DFT results

Rb2Li2ZnCdSe4 in C222
functional: r2SCAN
bulk modulus B$_0$: 27 GPa

NbPt$_2$S$_3$Te$_3$ in Cm, #8
functional: r2SCAN+rVV10
average distance from S to its 3 nearest neighbors: 2.442 Å

intermetallic PdAu$_3$In$_2$ in C2/m, #12, (100)-oriented surface, t$_{film}$ = 11.9 Å
functional: BEEF-vdW
density of electronic states g(E) within roughly 0.2 eV on either side of the Fermi level: 0.317 states/eV per atom

Ni$_3$AsS in Pmc2$_1$, #26
functional: MS-PBEl
remark: doubtful: it includes the strain energy of another functional's geometry
formation energy: -0.3 eV per atom